Computed values

RPBE at r2SCAN's lattice run on α-quartz O₂Si (P3₂21, #154), H-As pair (Hᵢ–As_Si), C1 geometry, q = 0 finished: d(H–O) at the defect = 0.978 Å, H···O distance from the defect H atom to the nearest acceptor it points toward = 1.737 Å